Q: What does r2SCAN+D3(BJ) give for CuCdHgAs2O8 [P1]?
A: The net magnetization is 0.1 μB per atom.

Task: estimate the r²SCAN result for Ti6SnTe2 [P-62m].
Answer: net magnetization 0.2 μB per atom

Task: estimate the TM result for Gd3ScC [Pm-3m] (on the lattice of Gd3ScO) (remark: doubtful).
Answer: net magnetization 4.6 μB per atom

Q: What does HSE give for Sc₆TaVO₂ [Fm-3m]?
A: The net magnetization is 0.3 μB per atom.

Q: What does GAM give for Ba₂V₂Se₂OF₂ [I4/mmm] (remark: not the ground state)?
A: The net magnetization is 0.7 μB per atom.

Task: estimate the rVV10 result for SnVSe2Te2 [P3m1].
Answer: net magnetization 0.2 μB per atom

Task: estimate the PBEsol+SOC result for LuScTi₄Co₆ [I4/mmm].
Answer: net magnetization 0.3 μB per atom

Task: estimate the r2SCAN+SOC result for SrCr₂C₂ [I4/mmm] (-1% biaxial strain in the (001) plane).
Answer: net magnetization 0.8 μB per atom

Task: estimate the WC result for TiNiCo5 [P4/mmm].
Answer: net magnetization 1.1 μB per atom

Task: estimate the r2SCAN+D3(BJ) result for GdAuSTe [R-3m].
Answer: net magnetization 1.7 μB per atom

Task: estimate the WC result for La₂Mn₂O₃Te₂ [Immm].
Answer: net magnetization 0.0 μB per atom

Q: What does LAK give for TiCuAg [I4mm]?
A: The net magnetization is 0.2 μB per atom.